Simulation summary

crystal & symmetry & case & functional & mean outward shift of the defect site's first shell of neighbours [Å] & largest shift of a host atom [Å] \\
\hline
monoclinic ordered Ga0.25Al0.75Sb & Cc & neutral Al monovacancy (site 3 of 3), 32-atom simulation cell & r²SCAN & -0.202 & 0.239 \\
hexagonal Ir3Ti2Zr3 & P63/mcm & neutral Ir monovacancy, 32-atom simulation cell & r²SCAN & 0.037 & 0.167 \\
cubic F6MgMnRb2 & Fm-3m & neutral Mg monovacancy, 40-atom simulation cell & r²SCAN & 0.286 & 0.286 \\
rhombohedral B6Ce4Fe3 & R-3m & neutral Fe monovacancy (6-fold site), 52-atom simulation cell & PBEsol & -0.054 & 0.104 \\
orthorhombic ordered Sn0.125Ge0.875 & Imm2 & neutral Ge-on-Sn antisite, 32-atom simulation cell & r²SCAN & -0.114 & 0.145 \\
monoclinic CaMg11Pd & C2/m & neutral Mg monovacancy (next to 1 Ca, 12 Mg and 1 Pd), 52-atom simulation cell & r²SCAN & -0.015 & 0.379 \\
trigonal Sb2Se5Sn2 & P-3m1 & neutral Se-on-Sb antisite, 36-atom simulation cell & r2SCAN+rVV10 & 0.099 & 0.621 \\
monoclinic ordered Cd0.625Zn0.375Se & Cm & neutral Zn monovacancy (site 2 of 3), 32-atom simulation cell & r²SCAN & -0.018 & 0.288 \\